Calculated properties

Within transition-state theory on r2SCAN+rVV10 (no better than guessing on published processes), the initial uptake of WCl5 after the inhibitor aniline (100 Pa; a layer with a one-molecule gap in each cell wherever it stays) on uncovered W(110) vs. NH2/NH-terminated amorphous Si3N4 (4.3 and 4.3 per nm² respectively) (partial pressure of the precursor: 10 Pa) (remark: this method missed its lab check on sticking probabilities; first steps on ideal surfaces, not a film's selectivity; one patch of a glass that a learned potential made; the slab has a lower form; this approach missed its lab check on selectivity; uptake on W(110) may be too high) is found to have a log10 of the uptake rate ratio of W(110) to Si3N4 at 250 °C of 0.0, a log10 of the uptake rate ratio of W(110) to Si3N4 at 400 °C of 0.0 and a log10 of the uptake rate ratio of W(110) to Si3N4 at 550 °C of 0.0.
The reaction C5H13O3Si* + H2 → C5H14O3Si + H* at a full inhibitor layer of trimethoxy(propyl)silane (bound by Si(nPr)(OMe)3 + H* → SiC5H13O2* + CH4O; 2.5 per nm²) on a-HfO2 with a surface OH coverage of 6.7 per nm² (1.19 nm² supercell) was studied in ωB97M-V//r2SCAN+rVV10 (remark: r2SCAN+rVV10 missed its lab check on layers' densities and losses; one patch of a glass that a learned potential made; the reference surface relaxed to a lower form), where its reaction energy to the adsorbed products, relative to the separated reactants equals 1.64 eV, its reaction energy from the separated reactants to the separated products equals 2.76 eV and its energy required to desorb the gaseous product equals 1.12 eV.
Within r2SCAN+rVV10, Pt_Mo in free-standing monolayer 2H-MoSe2 is found to have a most stable charge state for EF at midgap of 0.00 e.
Within r2SCAN ΔSCF on HSE06 geometries, an O atom (bonded to 2 Si at 1.59 to 1.60 Å with an angle of 147°; 5.8 Å into the amorphous SiO2 from the interface) in a stack of nitrided SiO2 on Si0.75Ge0.25(110) strained to Si (remark: atoms' shifts narrowly missed their lab check; one small model of the interface) is found to have an O 1s core-electron binding energy shift (ΔCEBE), with the a-SiO2 interior average set to zero of -0.08 eV.
Within ωB97M-V//ωB97X-D3(BJ), the gas-phase dissociation Al(CF3)2⁺ (rearranged) → Al(CF3)⁺ + CF3 (remark: not checked against measurements) is found to have a ΔE_diss(0 K) of 5.17 eV.
the reaction CH3NHCH* → CH3NHC* + H* on W(110) was studied in harmonic transition-state theory on rev-vdW-DF2 (remark: this method missed its lab check on barriers), where its log10 of the forward rate coefficient in s⁻¹ at 200 °C equals 11.2, its log10 of the forward rate coefficient in s⁻¹ at 300 °C equals 11.5, its log10 of the forward rate coefficient in s⁻¹ at 400 °C equals 11.8 and its log10(k_rev/s⁻¹) at 300 °C, per site at unit coverages equals 5.4.
the reaction Ti(N(CH3)2)2(Cp)* → Ti(N(CH3)2)2* + (Cp)* on Si-terminated C54-TiSi2(111) was studied in harmonic transition-state theory on RPBE//rev-vdW-DF2 (remark: the surface itself rearranges; the barrier may be too low, as DFT didn't follow the whole path; DFT didn't follow the whole path), where its log10(k_rev/s⁻¹) at 300 °C, per site at unit coverages equals 2.3.
Within hybrid DFT (HSE06), the H_i-Sn_Si associate in diamond cubic Si (Fd-3m) (overall spin moment 0 μB when the defect charge is +1, 1 μB when it is 0, metastable arrangement when it is 0) (remark: one charge is never the lowest (negative U)) is found to have a ΔQ (+1/0) of 2.39 amu^½ Å and a largest shift in atomic position between the relaxed +1 and 0 charge states of 0.44 angstrom.
Within HSE06 on r2SCAN geometries, the O atom (of those within 4 Å) whose 1s level changes most at interstitial H (charge -1) in amorphous InGaO_x (In/Ga = 2/1) (remark: such values missed their lab check; a learned potential made the glass; some sites include a lasting rearrangement of the glass; most sites probably have a lower form) is found to have an average magnitude of C_Q = e²qQ/h for ¹⁷O across 8 sites of 4.45 MHz, a smallest absolute ¹⁷O quadrupole coupling constant C_Q among 8 sites of 2.56 MHz, a maximum absolute nuclear quadrupole coupling constant C_Q of oxygen-17 among 8 sites of 6.27 MHz and a ¹⁷O C_Q magnitude std. dev. (1σ, 8 sites) of 1.17 MHz.
Within r2SCAN+rVV10, an isolated Cu adatom on Mo(110) with 25% Ru in the top layer (remark: the added element's arrangement is assumed) is found to have a nearest-neighbour distance to Mo at the saddle point for the most facile hop of 2.46 angstrom, a transition-state height above the clean surface's topmost atom, for the lowest-barrier hop of 1.98 angstrom, a Bader charge in the transition state (TS) of the easiest hop of -0.21 e and an absolute Hirshfeld spin moment of the adatom at the saddle point of the easiest hop of 0.00 μ_B.
Within PBEsol ΔSCF on r2SCAN geometries, B_i in 4H-SiC (P63mc) (4H polytype, charge +3, atom: C with 1 B at 1.74 Å and 4 Si at 1.93 to 2.05 Å, 1.7 Å from the defect) (remark: such values missed their lab check) is found to have a carbon 1s core-electron binding energy minus its value at the same site in the defect-free lattice of 2.12 eV and a C 1s BE shift referenced to the mean over C sites in the pristine host of 2.14 eV.
The 13 O atoms (those within 4 Å of the defect) at an O vacancy (charge 0; the missing O was bonded to 1 In, 2 Ga and 1 Zn; nearest metals Ga at 1.5 Å, In at 1.9 Å, Zn at 2.0 Å, Ga at 2.4 Å and In at 3.2 Å) in amorphous In-Ga-Zn oxide (In:Ga:Zn = 2:1:3) was studied in DFT (r2SCAN) (remark: not checked against measurements; a learned potential made the glass), where its mean initial-state ΔEB(O 1s) relative to the same atoms with no defect equals -0.02 eV.
An O atom (bonded to 3 In and 1 Zn; 3.93 Å from the defect) at interstitial H (charge -1; as H on metal; nearest metals Zn at 1.7 Å, In at 1.9 Å, Zn at 2.3 Å, In at 2.7 Å and In at 3.3 Å) in amorphous In-Ga-Zn-O (In:Ga:Zn = 3:1:1) was studied in DFT (r2SCAN) (remark: not checked against measurements; a learned potential made the glass; usually not the lowest form at this charge; includes a lasting rearrangement of the glass; without the cell's charged background, about 0.2 eV higher per unit of positive charge; with the core hole its sign may differ), where its O 1s binding energy shift in the initial-state approximation, relative to the O mean in the pristine film equals 0.00 eV and its defect-induced initial-state shift in the O 1s binding energy of the same atom equals 0.00 eV.
Within ωB97X-D3(BJ), the pre-reactive complex for MoOF4 + cyclo-(OSiH2OSiH2OSiH2OSiH2) → MoO(OSiH2OSiH2OSiH2OSiH2F)F3 (gas phase) (singlet; second reactant: a molecular model of a siloxane ring of four Si; surface modeled: silica) is found to have a r(Si–F) for the bond made in the reaction of 2.97 angstrom and a Mayer bond order of the Si–F bond formed in the reaction of 0.00.
interstitial-type O defect near the boundary of non-crystalline SiO2 on non-crystalline InGaZnO4 (1.1 Å from interface 2 in a-InGaZnO4, bonded to 3 In for q = +2 and to 1 Ga + 2 Zn for q = -2) was studied in DFT (r2SCAN) (remark: one site in one model; the glass itself may hold the carrier; the defect moves or rebonds away from this site; not converged with the cell's size; the same calculation in HSE06 missed its lab check), where its Fermi level above the amorphous InGaZnO4 VBM at which charge states 0 and -2 have equal formation energy equals 0.98 eV.
NiCp2 adsorbed on Ni/Si-terminated NiSi(111) was studied in rev-vdW-DF2 (remark: this method missed its lab check on binding energies), where its harmonic Gibbs free energy of adsorption at 10 Pa and 200 °C equals -0.43 eV, its harmonic Gibbs free energy of adsorption at 10 Pa and 300 °C equals -0.13 eV and its harmonic Gibbs free energy of adsorption at 10 Pa and 400 °C equals 0.17 eV.
AuLaSb2 (P4/nmm) (relaxed using the r2SCAN functional) was studied in hybrid DFT (HSE06) (remark: without dispersion, so weakly bound layers or chains may lie too far apart), where its vF (Fermi-surface average) equals 12.0 ×10⁵ m/s.
Within hybrid DFT (HSE06), Fe_Ge in cristobalite-like GeSe2 (I-42d) (remark: this method missed its lab check on levels) is found to have a FWHM at 300 K of the luminescence from hole capture by a centre of charge -2 of 0.25 eV.
Within B3LYP-D4/C-PCM, the second transition state in the aqueous cleavage of the Si-Ge bond of Si(OSiH3)3-GeH3 (a cluster model of SiGe under its native oxide) by F⁻ (3 further explicit waters, etchant at 1 mol/L, associative path; at this point: Si-Ge breaks) is found to have a distance between the central Si and the leaving Ge of 2.928 angstrom and a magnitude of the imaginary wavenumber of 88 cm-1.
Within optB88-vdW//rev-vdW-DF2, Ta(HBr)(NH)Br3 adsorbed on (10-11)-oriented ε-TaN terminated by nitrogen atoms (remark: the same calculation in rev-vdW-DF2 missed its lab check) is found to have a ΔEf [Ta(s), HBr(g), NH3(g), H2(g) reference] of -7.59 eV.
Within HSE06 on r2SCAN geometries, an O atom (bonded to 1 In and 3 Zn; 3.71 Å from the defect) at interstitial H (charge -1; as a hydroxyl; nearest metals Zn at 2.3 Å, Zn at 2.5 Å, Zn at 2.6 Å, In at 2.7 Å and Zn at 3.0 Å) in amorphous In-Zn oxide (In:Zn = 1:3) (remark: such values missed their lab check; a learned potential made the glass; it may ionize in a larger cell; metals trap two of the electrons, and in HSE06 such forms are almost never as stable as charge +1) is found to have a nuclear quadrupole coupling constant C_Q of ¹⁷O of -1.81 MHz.
Within DFT (r2SCAN), the (211) surface of AlRu (Pm-3m) (slab thickness 15.8 Å, 1×1 surface unit cell, geometry optimized, interplanar distance at the cut 1.22 Å, mixed Ru/Al termination on both faces, Ru at depth 1.02 Å from the uppermost atom) (remark: r2SCAN probably overstates the clean faces' magnetism) is found to have an atomic displacement along the outward surface normal from the bulk-truncated position of 0.11 angstrom, a magnitude of the lateral shift from the unrelaxed bulk position of 0.13 angstrom, a QTAIM atomic charge of -1.74 e, a shortest Ru-Al interatomic distance of 2.573 angstrom and a local magnetic moment of 0.34 μ_B.
pseudomorphic Fe/Rh(111) was studied in DFT-PBEsol (remark: the same calculation in r2SCAN+rVV10 missed its lab check on wetting; a layer relaxed to another structure in this method), where its energy change per atom on transferring metal from its unstrained bulk to monolayer 2 equals 0.12 eV and its energy change per atom on transferring metal from its unstrained bulk to monolayer 3 equals 0.22 eV.
Within HSE06 (relaxed in HSE06), a-InGaZnO4 with interstitial F (site of a twofold-coordinated fluoride anion at charge -1, F–Zn and F–Ga distances of 1.96 and 2.00 Å respectively, Fermi energy at the conduction band edge, with respect to ½F2) (remark: a learned potential made the glass; not checked against measurements; one site in one model) is found to have a formation energy at charge -1 of -3.34 eV.